First-principles data

1. InGaAl3P5 (space group #160): AK13 m_h* (harmonic average over directions) 0.475 mₑ
2. Ca3PBr3 (space group #221): DFT-PBEsol m_h* (harmonic average over directions) 0.377 mₑ, Hill-averaged shear modulus G_H 25.76 GPa, aggregate Young's modulus Y (VRH) 63.63 GPa, elastic stiffness c11 95.27 GPa, elastic stiffness c12 12.44 GPa
3. MgZnSe2 (space group Pna21): AK13 m_h* (harmonic average over directions) 0.675 mₑ
4. Pb2AlNbO6 (space group Fm-3m): SOGGA m_h* (harmonic average over directions) 0.411 mₑ, Hill-averaged shear modulus G_H 97.09 GPa, aggregate Young's modulus Y (VRH) 248.5 GPa, elastic stiffness c11 298.1 GPa, elastic stiffness c12 132.7 GPa
5. In4AlGaP2Sb4 (space group #1): DFT-HSE06 m_h* (harmonic average over directions) 0.121 mₑ, ΔH_mix relative to In2AlPSb2 (Cm) and In2GaPSb2 (Cm) 0.287 meV atom⁻¹
6. Al6NP5 (space group #25): DFT-r2SCAN m_h* (harmonic average over directions) 0.423 mₑ
7. GaAuO3 (space group #65): DFT (LDA) (remark: doubtful) m_h* (harmonic average over directions) 1.714 mₑ
8. NaBeAs (space group #187): DFT-r2SCAN m_h* (harmonic average over directions) 0.538 mₑ
9. Zr3GeO8 (space group #215): DFT-PBEsol (remark: doubtful) m_h* (harmonic average over directions) 2.721 mₑ
10. Ba2Zn3CdO6 (space group #5): r2SCAN+D3(BJ)-ATM (remark: doubtful) m_h* (harmonic average over directions) 1.037 mₑ
11. HgSnSe (space group #156): optPBE-vdW m_h* (harmonic average over directions) 0.437 mₑ, Hill-averaged shear modulus G_H 6.27 GPa, aggregate Young's modulus Y (VRH) 16.80 GPa, elastic stiffness c11 40.77 GPa, elastic stiffness c12 19.87 GPa
12. Rb6Te2SeS (space group #143): MN15-L m_h* (harmonic average over directions) 1.718 mₑ
13. Ga3AlP2Sb2 (space group #35): r2SCAN+rVV10 m_h* (harmonic average over directions) 0.163 mₑ
14. Cu4TiTe3S (space group #8): DFT-r2SCAN m_h* (harmonic average over directions) 0.664 mₑ, highest Γ-point phonon frequency of the simulation cell 389.9 cm-1, ΔH_mix relative to Cu4TiS4 (I-42m) and Cu4TiTe4 (I-42m) 16.35 meV atom⁻¹
15. Ba2GaSbO6 (space group Fm-3m): HISS+SOC (remark: doubtful) m_h* (harmonic average over directions) 1.030 mₑ
16. SnZn3Se4 (space group R3m): DFT-PBEsol m_h* (harmonic average over directions) 0.451 mₑ
17. KBiW2O8 (potassium bismuth double tungstate) (space group #82): DFT-PBEsol (remark: doubtful: two programs disagree under PBEsol) m_h* (harmonic average over directions) 2.188 mₑ
18. SrGeO2 (space group #59): r2SCAN+rVV10 m_h* (harmonic average over directions) 3.127 mₑ
19. KCuO (space group #63): N12 (remark: doubtful) m_h* (harmonic average over directions) 0.930 mₑ
20. Rb2K2BeP2 (space group #160): TASK m_h* (harmonic average over directions) 3.037 mₑ
21. Li5PS (space group #123): DFT-PBEsol m_h* (harmonic average over directions) 0.431 mₑ, Hill-averaged shear modulus G_H 38.64 GPa, aggregate Young's modulus Y (VRH) 89.39 GPa, elastic stiffness c11 108.3 GPa, elastic stiffness c12 -1.18 GPa
22. ScIn2AlN4 (space group #12): DFT-r2SCAN m_h* (harmonic average over directions) 0.506 mₑ
23. Cs2AgBr (space group #123): MGGAC m_h* (harmonic average over directions) 0.353 mₑ
24. CsKNaAu3Bi2 (space group #160): AM05 m_h* (harmonic average over directions) 0.169 mₑ, ΔH_mix relative to CsNa2Au3Bi2 (R-3m) and CsK2Au3Bi2 (R-3m) 9.395 meV atom⁻¹